Calculations on a Hg dopant on a Cu site in a sheet of CuC₄N₂H₄Cl₂ (on 1 of 4 sublattice sites) with r²SCAN yield an ionization energy of 5.95 eV.

Calculations on an As dopant on a Sb site (site 4 of 6) in indium gallium antimonide In₅GaSb₆ (space group #8) (on 1 of 18 sublattice sites) with PET-OMAD-S+D3(BJ) (machine-learned potential) yield a substitutional energy of -0.26 eV.